First-principles data

Calculations on the reaction Hf(MeCp)2Me(OMe) → Hf(MeCp)2(OMe)* + Me* (opening one of the surface's Si-O bonds; Hf(MeCp)2Me(OMe) = methoxo(methyl)bis(methylcyclopentadienyl)hafnium) on amorphous SiO2 with 4.1 Si-CH3 per nm² (1.45 nm² cell, gas at 10 Pa) with transition-state theory on rev-vdW-DF2//r2SCAN+rVV10 (remark: this method missed its lab check on sticking probabilities; a lower path may exist; may include the release of crowding strain; one patch of a glass that a learned potential made; the slab may have a lower form) yield a log10 of the net rate per site in s⁻¹ at 150 °C, for this reaction in the absence of competing ones of -21.8, a log10 of the net rate per site in s⁻¹ at 250 °C, for this reaction in the absence of competing ones of -18.4, a log10 of the net rate per site in s⁻¹ at 350 °C, for this reaction in the absence of competing ones of -16.1 and a log10 of the net rate per site in s⁻¹ at 450 °C, for this reaction in the absence of competing ones of -14.4. Calculations on the reaction N-H* + HfCp2Me2 → N-Hf(C5H5)2Me* + CH4 (HfCp2Me2 = bis(cyclopentadienyl)dimethylhafnium) on amorphous Si$_{3}$N$_{4}$ with 4.3 NH$_{2}$ and 4.3 NH per 100 Å² of surface (10 Pa gas pressure, 1.16 nm² cell) with transition-state theory on r2SCAN+rVV10 (remark: this method missed its lab check on sticking probabilities; its edge-sharing tetrahedra may be unusually reactive; one patch of a glass that a learned potential made; the slab has a lower form) yield a log10 of the net rate per site in s⁻¹ at 150 °C, for this reaction in the absence of competing ones of -4.0, a log10 of the net rate per site in s⁻¹ at 250 °C, for this reaction in the absence of competing ones of -3.8, a log10 of the net rate per site in s⁻¹ at 350 °C, for this reaction in the absence of competing ones of -3.7 and a log10 of the net rate per site in s⁻¹ at 450 °C, for this reaction in the absence of competing ones of -3.6. With transition-state theory on optB88-vdW//r2SCAN+rVV10, we obtain for the reaction Hf(NMe2)4 → Hf(NMe2)3* + NMe2* (Hf(NMe2)4 = tetrakis(dimethylamido)hafnium) at a full inhibitor layer of ethanethiol (bound by EtSH → C2H5S* + ½ H2; 6.3 per nm²), less one molecule per cell, on pristine Ru(0001) (10 Pa gas pressure, 1.57 nm² cell) (remark: not checked against measurements; a structure isn't fully relaxed; from a constrained structure, not a true saddle; the final products' energy is unknown; the inhibitors move aside, over an unknown barrier; with estimated vibrations) a log10 of the net rate per site in s⁻¹ at 150 °C, for this reaction in the absence of competing ones of -37.1, a log10 of the net rate per site in s⁻¹ at 250 °C, for this reaction in the absence of competing ones of -31.3 and a log10 of the net rate per site in s⁻¹ at 350 °C, for this reaction in the absence of competing ones of -27.3. With transition-state theory on rev-vdW-DF2//r2SCAN+rVV10, we obtain for the reaction [C4H9O3P]H* + MoOCl4 → [C4H9O3P]MoOCl3* + HCl at a full inhibitor layer of butylphosphonic acid (bound by BuPO3H2 + OH* → PC4H10O3* + H2O; 5.4 per nm²), less one molecule per cell, on a-Al$_{2}$O$_{3}$ slab with 7.2 surface OH per nm² (10 Pa gas pressure, 1.11 nm² cell) (remark: not checked against measurements; a chelated product may be lower; one patch of a glass that a learned potential made; the reference layer relaxed to a lower form; the slab has a lower form; with estimated vibrations) a log10 of the net rate per site in s⁻¹ at 250 °C, for this reaction in the absence of competing ones of -3.9, a log10 of the net rate per site in s⁻¹ at 400 °C, for this reaction in the absence of competing ones of -3.2 and a log10 of the net rate per site in s⁻¹ at 550 °C, for this reaction in the absence of competing ones of -2.7. With transition-state theory on rev-vdW-DF2//r2SCAN+rVV10, we obtain for the reaction Hf(MeCp)2Me2 → C14H19Hf* + H* (by C-H scission; Hf(MeCp)2Me2 = dimethylbis(methylcyclopentadienyl)hafnium) at a full inhibitor layer of aniline (bound by aniline → C6H6N* + ½ H2; 2.0 per nm²), less one molecule per cell, on pristine W(110) (10 Pa gas pressure, 1.48 nm² cell) (remark: not checked against measurements; an unconfirmed saddle; with estimated vibrations) a log10 of the net rate per site in s⁻¹ at 150 °C, for this reaction in the absence of competing ones of 4.1, a log10 of the net rate per site in s⁻¹ at 250 °C, for this reaction in the absence of competing ones of 4.1 and a log10 of the net rate per site in s⁻¹ at 350 °C, for this reaction in the absence of competing ones of 4.0. With transition-state theory on rev-vdW-DF2//r2SCAN+rVV10, we obtain for the reaction O-[C6H11]* + MoCl5 → O-MoCl4* + [C6H11]Cl at a full inhibitor layer of 3-hexyne (bound by hexyne + H* → C6H11*; 2.5 per nm²), less one molecule per cell, on a-HfO$_{2}$ slab with 6.7 surface OH per nm² (10 Pa gas pressure, 1.19 nm² cell) (remark: not checked against measurements; one patch of a glass that a learned potential made; with estimated vibrations) a log10 of the net rate per site in s⁻¹ at 250 °C, for this reaction in the absence of competing ones of -6.2, a log10 of the net rate per site in s⁻¹ at 400 °C, for this reaction in the absence of competing ones of -5.3 and a log10 of the net rate per site in s⁻¹ at 550 °C, for this reaction in the absence of competing ones of -4.6.